First-principles data

Crystal, Symmetry, Theory, Remark, Result
Ni2Si on BP(110), -, r2SCAN with HSE06 band edges, this method failed a lab check: a barrier's change between two contacts on one III–V crystal; this method failed a lab check: a barrier's change between two nitrides or other such compounds on Si or Ge, Schottky barrier height for electrons 1.27 eV; Schottky barrier height for holes 0.681 eV
HfSi2 on AlP(001), -, r2SCAN, -, interfacial energy σ 0.437 J/m2
Fm-3m Ir(110) on F-43m SiC(110), -, r2SCAN+rVV10, this method failed a lab check: work of separation, work per unit area to separate the interface into two free surfaces 4.25 J/m2
In(101) on TiTe2(0001), -, r2SCAN+rVV10, -, work per unit area to separate the interface into two free surfaces 0.552 J/m2; closest atomic contact across the interface 3.21 Å; contact potential difference (CPD) -0.997 eV
ZrNi2Si3, #139, r2SCAN+rVV10, -, work of adhesion to Cu(111) (r2SCAN+rVV10) 3.55 J/m2; excess energy per unit area of the interface with copper (111) at the r²SCAN+rVV10 level 0.59 J/m2; adhesion-to-cohesion ratio for contact with copper (111) at the r²SCAN-rVV10 level 0.95
I4/mmm SrGa4(112) on Pnma TiSi(001), -, r2SCAN+rVV10, -, work per unit area to separate the interface into two free surfaces 1.81 J/m2; closest atomic contact across the interface 2.29 Å; contact potential difference (CPD) -0.133 eV
AuZn(100)/In6WO12(12-3-1), -, r2SCAN+rVV10 with HSE06 band edges, this method failed a lab check: a barrier's change between two metals on one substrate, Schottky barrier height for electrons 0.0960 eV; Schottky barrier height for holes 3.62 eV
F-43m CdTe(110) on Fm-3m NaCl(100), -, r2SCAN+rVV10 with HSE06 band edges, -, valence band offset Ev(film) − Ev(substrate) 2.18 eV; conduction band offset Ec(film) − Ec(substrate) -3.21 eV
Cu2SnTe3(010) on YCuS2(001), -, r2SCAN+rVV10, this method failed a lab check: work of separation, work per unit area to separate the interface into two free surfaces 0.298 J/m2
Zr2Se(010) on ZrSe2(0001), -, r2SCAN+rVV10, this method failed a lab check: work of separation, work per unit area to separate the interface into two free surfaces 1.61 J/m2
AgGaS2(103) on Ag2ZnSnS4(103), -, r2SCAN+rVV10, -, work per unit area to separate the interface into two free surfaces 1.34 J/m2; closest atomic contact across the interface 2.26 Å; interface dipole Δ 0.831 eV
LaGaO3(001) on GaP(110), -, r2SCAN+rVV10, -, work per unit area to separate the interface into two free surfaces 1.43 J/m2; closest atomic contact across the interface 1.97 Å; interface dipole Δ -1.46 eV
SrO(100) with a HgCdTe2(100) [zincblende (110)] overlayer, -, r2SCAN+rVV10 with HSE06 band edges, -, valence band offset Ev(film) − Ev(substrate) 1.72 eV; conduction band offset Ec(film) − Ec(substrate) -2.62 eV
Ti5Te4(110)/SnS2(0001), -, r2SCAN+rVV10 with HSE06 band edges, this method failed a lab check: a barrier's change between two metals on one substrate, Schottky barrier height for electrons 0.284 eV; Schottky barrier height for holes 2.00 eV
CsPbCl3(100) on ZnGa2Te4(001), -, r2SCAN+rVV10, -, work per unit area to separate the interface into two free surfaces 0.553 J/m2; closest atomic contact across the interface 2.29 Å; interface dipole Δ -1.04 eV
GaS(0001) on 4H SiC(0001)A, -, r2SCAN+rVV10, -, closest atomic contact across the interface 2.63 Å
"F-43m HoNiSb(100) on Fd-3m Si(100), fit 2", -, r2SCAN+rVV10, -, work per unit area to separate the interface into two free surfaces 2.28 J/m2; closest atomic contact across the interface 2.20 Å; interface dipole Δ -1.16 eV
In0.6875Al0.3125Sb/In0.75Ga0.25Sb heterojunction on In0.875Ga0.125Sb(001), -, HSE06 + SOC, a layer has next to no gap, conduction band offset Ec(second layer) − Ec(first layer) -0.421 eV; valence band offset Ev(first layer) − Ev(second layer) -0.118 eV; theoretical Eg(first layer) 0.539 eV; theoretical Eg(second layer) 0.000850 eV
Mg(OH)2 on In2Se3-oct, -, HSE06 with r2SCAN's spin-orbit shift, "unreliable, as it has next to no gap", theoretical Eg(bottom layer) 1.50 eV; theoretical Eg(top layer) 4.69 eV
phosphorene on HfS3, -, r2SCAN+rVV10 with HSE06 band edges, this method failed a lab check: barrier for holes, valence band offset Ev(bottom layer) − Ev(top layer) -1.20 eV
Fm-3m KCl(100) on P21/c TaON(100), -, r2SCAN+rVV10 with HSE06 band edges, -, valence band offset Ev(film) − Ev(substrate) -0.557 eV; conduction band offset Ec(film) − Ec(substrate) 2.96 eV
"CsAu(110) with a MoSe2(0001) overlayer, lattice match 2", -, r2SCAN+rVV10 with HSE06 band edges, -, valence band offset Ev(film) − Ev(substrate) -1.13 eV; conduction band offset Ec(film) − Ec(substrate) -0.795 eV
Pnna GeAsSe(001) on Fm-3m HfO2(110), -, r2SCAN+rVV10, -, work per unit area to separate the interface into two free surfaces 0.468 J/m2; closest atomic contact across the interface 2.98 Å; interface dipole Δ -0.285 eV
CdTe/Zn0.4375Cd0.5625Te on Zn0.4375Cd0.5625Te(110), -, HSE06 + SOC, -, conduction band offset Ec(second layer) − Ec(first layer) 0.132 eV; valence band offset Ev(first layer) − Ev(second layer) 0.137 eV; theoretical Eg(first layer) 1.23 eV; theoretical Eg(second layer) 1.50 eV
TaSb2(20-1) on cubic CdSe(110), -, r2SCAN+rVV10, this method failed a lab check: work of separation, work per unit area to separate the interface into two free surfaces 0.452 J/m2
(101) Mo4FeB3 surface, #140, r2SCAN, -, E_surf 3.37 J/m2
Pd5B2(100)/La2Pd2O5(110), -, r2SCAN+rVV10 with HSE06 band edges, this method failed a lab check: a barrier's change between two metals on one substrate, Schottky barrier height for electrons 0.649 eV; Schottky barrier height for holes 2.21 eV
monolayer GaTe on Pt(111), -, r2SCAN+rVV10, -, unrelaxed work of adhesion 1.28 J/m2; interlayer spacing at the contact 2.42 Å; contact work function 5.82 eV; change in E_vac after adding the 2D layer -1.36 eV
V/BAs(001) interface, -, r2SCAN with HSE06 band edges, this method failed a lab check: a barrier's change between two contacts on one III–V crystal; this method failed a lab check: a barrier's change between two nitrides or other such compounds on Si or Ge, Schottky barrier height for electrons 0.846 eV; Schottky barrier height for holes 0.915 eV
"LaOBr(001) with a BaO2(110) overlayer, lattice match 2", -, r2SCAN+rVV10 with HSE06 band edges, -, valence band offset Ev(film) − Ev(substrate) 2.94 eV; conduction band offset Ec(film) − Ec(substrate) 1.77 eV
ZrSeS/Mo0.5W0.5Se2 bilayer, -, r2SCAN+rVV10 with HSE06 band edges, -, conduction band offset Ec(top layer) − Ec(bottom layer) -1.14 eV
CoSi on ZnSe(110), -, r2SCAN, -, interfacial energy σ 1.96 J/m2